Computed values

stannite Cu2FeSnS4, substitutional cadmium impurity at the copper site, on 1 of 8 sublattice sites; HSE06 (remark: not the ground state; doubtful: the moment doesn't fit the electron count, so bands are partly filled on this k-mesh); calculated maximum bandgap in the neighbourhood of the Fermi energy 1.002 eV; calculated electronic gap between occupied and empty levels 0.000 eV; net spin magnetic moment per cell 15.75 μB; maximum spin magnetic moment on a single atom 3.483 μB; vs observed: undoped Cu2FeSnS4 (I-42m): optical gap 1.33 eV (powder, solvothermal spheres 0.4-0.6 um, approximate value)
In2Ga2SeTe3 (P3m1), neutral Te vacancy (site 1 of 3), 32-atom cell, from the pure elements; HSE06+D3(BJ) (remark: doubtful: it includes the strain energy of another functional's geometry); energy of formation 2.7 eV
LaY3Si4 (Cm); r2SCAN; bulk modulus B0 82 GPa
Ta2FeB2 (P4/mbm), neutral Fe vacancy, 30-atom cell; mTASK; density of electronic states g(E) within roughly 0.4 eV on either side of the Fermi level 0.299 states/eV per atom; degree of spin polarisation around EF 5.20 %; net spin magnetic moment per cell 10.99 μB; maximum spin magnetic moment on a single atom 2.596 μB
BaSr2InO (P4/mmm), neutral oxygen vacancy defect, 30-atom host supercell; BLYP; density of electronic states g(E) within roughly 0.4 eV on either side of the Fermi level 0.721 states/eV per atom
Ba4PBiO (I4mm); HISS+SOC; calculated VBM–CBM gap 0.9 eV
TiAu3Zn2 (P4/mmm), substitutional magnesium impurity at the zinc site, on 1 of 8 sublattice sites; HSE06 (remark: doubtful: it includes the strain energy of another functional's geometry); energy of substitution -0.6 eV
Hf2RuRh (110) surface (P4/mmm), thickness t = 4.5 Å; PBEsol; E_vac − EF 4.1 eV
InGa4As4Sb (Imm2); mTASK; calculated minimum direct band gap 0.735 eV
NiAg2Cu2Al5 (Cm); PBEsol; density of electronic states g(E) within roughly 0.4 eV on either side of the Fermi level 0.244 states/eV per atom
CdSnO2 (001) surface (P21/m), thickness t = 15.3 Å; PBEsol; ionization potential 5.4 eV
Cd5Hg3Se6Te2 (P1), neutral Hg vacancy (next to 4 Se), 32-atom cell, from the pure elements; MACE-MPA-0 (machine-learned potential); energy of formation 1.0 eV
Fe3Co2Ni7 (C2); SevenNet-0 (machine-learned potential); bulk modulus B0 165 GPa
Rb2K2BeAs2, (11-20) film, slab thickness of about 8 Å, surface indexed in the ordered cell; PBEsol; cell length a 9.461 Å; b-axis lattice constant 9.850 Å; mean NN distance 2.754 Å; distance between the outermost atomic planes 6.003 Å
La3Pd5Si (C2/m), substitutional silver impurity at the palladium site (12-fold site), on 1 of 20 sublattice sites; rVV10; density of electronic states g(E) within roughly 0.4 eV on either side of the Fermi level 0.528 states/eV per atom
BaMgAl2Si (Imm2), (100) surface, 9.0 Å film; HISS (remark: doubtful: it includes the strain energy of another functional's geometry); E_surf 0.7 J m⁻²
Hg2ZnTe3 (11-20) surface (P3m1), thickness t = 4.5 Å; PET-OMAD-S (machine-learned potential); E_surf 0.2 J m⁻²
Ta2PdSe6 (C2/m), neutral palladium antisite on the selenium site (site 3 of 3), 27-atom host supercell; r2SCAN+rVV10 (remark: doubtful: the average over energy may be far from the value at the Fermi level itself, and can even change the other way); density of electronic states g(E) within roughly 0.4 eV on either side of the Fermi level 0.189 states/eV per atom
Cr4AuGaC2 (11-20) surface (P-6m2), thickness t = 5.7 Å; HSE06; calculated VBM–CBM gap 0.0 eV
TeO2 (P212121), substitutional nickel impurity at the tellurium site, doped with 25% nickel; PBEsol (remark: doubtful: the moment doesn't fit the electron count, so bands are partly filled on this k-mesh); net spin magnetic moment per cell 1.896 μB; maximum spin magnetic moment on a single atom 1.437 μB
In6PSb5 (C2), (100) surface, 13.6 Å film; r2SCAN; mean NN distance 2.721 Å; slab thickness d between the centres of the outermost atoms 11.97 Å; shortest nearest-neighbor distance 2.548 Å
TiMo (Pmmn), (010) surface, 7.9 Å film; r2SCAN+rVV10; E_surf 2.9 J m⁻²
ordered In0.75Ga0.25As (Pm), neutral indium vacancy defect (site 1 of 3), 32-atom supercell, elemental reference states; PBEsol; energy of formation 3.1 eV
CdZn3SeTe3 (R3m), substitutional bismuth impurity at the tellurium site (site 3 of 3), on 1 of 12 sublattice sites; PBEsol (remark: doubtful: the moment doesn't fit the electron count, so bands are partly filled on this k-mesh); calculated maximum bandgap in the neighbourhood of the Fermi energy 0.304 eV; calculated electronic gap between occupied and empty levels 0.000 eV